- Na2YbC2O6F (C2/c, No. 15): r2SCAN occupation n_5d per Yb atom 1.1, occupied Yb 5d band centre relative to the VBM -4.33 eV, occupation n_4f per Yb atom 13.1, occupied Yb 4f band centre relative to the VBM -1.49 eV, occupation n_2p per C atom 1.4, occupied C 2p band centre relative to the VBM -5.99 eV
- Os2Lu (P63/mmc, No. 194): r2SCAN occupation n_5d per Lu atom 2.2, E_F-referenced center of mass of the occupied Lu 5d partial DOS -2.89 eV, occupation n_4f per Lu atom 14, E_F-referenced center of mass of the occupied Lu 4f partial DOS -4.35 eV, occupation n_5d per Os atom 6.9, E_F-referenced center of mass of the occupied Os 5d partial DOS -3.20 eV
- Cu2YErO4 (P-3m1, No. 164): r2SCAN occupation n_2p per O atom 5.0, occupied O 2p band centre relative to the VBM -3.72 eV
- Ba2Cu2CmNbO8 (P4/mmm): r2SCAN+U occupation n_5p per Ba atom 5.9, occupied Ba 5p band centre relative to the VBM -11.74 eV, occupation n_3d per Cu atom 9.2, occupied Cu 3d band centre relative to the VBM -4.19 eV, Cm 6d PDOS per atom integrated over occupied states 1.2, centroid of the occupied Cm 6d PDOS (VBM set to zero) -3.67 eV